Computed values

Crystal, Space group, Case, Functional, Remark, Result
Si₂N₂O, "Cmc2₁, orthorhombic", "Fe-for-Si substitution, charge 0, spin 2, about C1 symmetry, nucleus: Si with 1 O at 1.62 Å and 3 N at 1.71 to 1.73 Å, 2.98 Å from the atom with the most spin", PBEsol on HSE06 geometries, the isotropic part lacks core polarization, ²⁹Si isotropic hyperfine coupling constant -5.28 MHz; anisotropic HF interaction constant b for ²⁹Si (defined by A∥ = a + 2b) -0.78 MHz
bare Mo(110), -, "reaction SiH3(NiPr2) → SiH2(NiPr2)* + H* (SiH3(NiPr2) = (diisopropylamino)silane) at a full inhibitor layer of butanethiol (bound by BuSH → C4H9S* + ½ H2; 5.9 per nm²), 1.54 nm² cell", optB88-vdW//r2SCAN+rVV10, "not checked against measurements; the inhibitors move aside, over an unknown barrier; the top may be a constrained point on the way into the layer", ΔE‡ relative to the separated reactants 3.06 eV
α-quartz SiO₂, -, "Mg-for-Si substitution complexed with a B-for-Si substitution, charge -2, spin 1/2, about C1 symmetry, nucleus: Si with 4 O at 1.59 to 1.62 Å, 3.48 Å from the atom with the most spin", r2SCAN on HSE06 geometries, -, ∫(ρ↑ − ρ↓) dV over the atom's Voronoi cell 0.001 electrons
Cu occupying Sc sites at the coincidence-lattice interface of Al₃Sc(111) against Ti-terminated TiN(111), -, "one solute atom per 0.87 nm², matched at 1:4 surface cells, rotated by 0°, TiN strained by -3.4% and -3.4%", r2SCAN meta-GGA, "not checked against measurements; an idealized interface, with no sites tried inside the TiN; the conductor would break within itself first", surface segregation energy from a substitutional site in bulk Al₃Sc to the TiN fracture surface (negative if favorable) 0.25 eV
*SiHCl → *SiH + *Cl over Rh(211), -, -, harmonic transition-state theory on RPBE//rev-vdW-DF2, "no saddle, as the path falls straight to the products", "log₁₀ of the forward rate constant kf (s⁻¹) at 200 °C 11.8; log₁₀ of the forward rate constant kf (s⁻¹) at 300 °C 11.9; log₁₀ of the forward rate constant kf (s⁻¹) at 400 °C 12.0; log10 kb (s⁻¹ per site, unit coverages) at 300 °C 1.4"
single gas-phase pair of neutral Pd and Lu atoms, -, "lowest electronic state found, relative to the separate atoms", scalar-relativistic r2SCAN, not checked against measurements, potential energy of interaction with the atoms 0.35 Å apart 10821.5 eV; potential energy of interaction with the atoms 0.4 Å apart 7387.8 eV; potential energy of interaction with the atoms 0.45 Å apart 5134.6 eV; potential energy of interaction with the atoms 0.5 Å apart 3597.5 eV; potential energy of interaction with the atoms 0.6 Å apart 1902.2 eV; potential energy of interaction with the atoms 0.7 Å apart 1076.3 eV
(111) slab in vacuum with 5 cation layers cleaved from bulk cubic HfO₂ (space group P4̄3m), -, "in-plane lattice relaxed, with areas as cut, bare, held to its symmetry", r2SCAN+rVV10, the same calculation in HSE06 missed its lab check; keeps its phase only while its symmetry is held; the k-mesh can miss a band edge, depth of the bulk valence band maximum below the higher of the two surface vacuum levels 7.91 eV; ionization energy from the bulk VBM at the surface with the lower vacuum level 7.32 eV
bimolecular gas-phase exchange TiF₄ + AlI₃ → TiF₃I + AlFI₂, -, -, collision-limit rate theory on ωB97M-V//ωB97X-D3(BJ), "not checked against measurements; no saddle was found, and the real rate may be far lower", decadic logarithm of an upper limit on the probability that a collision results in reaction at 100 °C in the high-pressure limit -0.5; decadic logarithm of an upper limit on the probability that a collision results in reaction at 200 °C in the high-pressure limit -0.3; decadic logarithm of an upper limit on the probability that a collision results in reaction at 300 °C in the high-pressure limit -0.2; decadic logarithm of an upper limit on the probability that a collision results in reaction at 400 °C in the high-pressure limit -0.1
amorphous InZnO_x (In/Zn = 1/1), -, "Zn atom (bonded to 4 O; 3.40 Å from the defect) at an O vacancy (charge 0; the missing O was bonded to 3 In and 1 Zn; nearest metals In at 2.0 Å, In at 2.4 Å, Zn at 2.6 Å, In at 2.8 Å and Zn at 3.4 Å)", r2SCAN meta-GGA, not checked against measurements; a learned potential made the glass; with the core hole its sign may differ, initial-state contribution to the Zn 1s binding energy shift from the average over Zn atoms in the defect-free film 0.12 eV; defect-induced initial-state shift in the Zn 1s binding energy of the same atom -0.42 eV
gas-phase reaction WHBr3 → WBr2 + HBr, -, -, r2SCAN-D4//PBE0-D3(BJ), not checked against measurements; a ground state's spin is unsure, enthalpy change of the reaction at 298 K 290.5 kJ/mol
Si₂Cl₆ on pristine cubic (bixbyite) In₂O₃(111), -, "coverage 0.56 per nm², intact", r2SCAN+rVV10, "at best metastable, as a reacted form is lower in r2SCAN+rVV10", adsorption-induced deformation energy of the surface 0.03 eV; adsorbate deformation energy 0.15 eV; interaction energy of the deformed adsorbate and surface -1.22 eV; change in nonlocal dispersion energy on adsorption -0.61 eV
interstitial H in a-InGaZnO₄ at a reduced density of 4.75 g/cm³, -, 168-atom sample no. 1, DD-PBE0 + transition-state theory with r2SCAN prefactors, "a learned potential made the glass; the activation energy is too high, to judge by measurements", "lg(D / cm² s⁻¹) at 100 °C, Fermi level at EC, with trapping at charge -1 -25.0; lg(D / cm² s⁻¹) at 200 °C, Fermi level at EC, with trapping at charge -1 -19.8; lg(D / cm² s⁻¹) at 300 °C, Fermi level at EC, with trapping at charge -1 -16.3; lg(D / cm² s⁻¹) at 400 °C, Fermi level at EC, with trapping at charge -1 -13.9"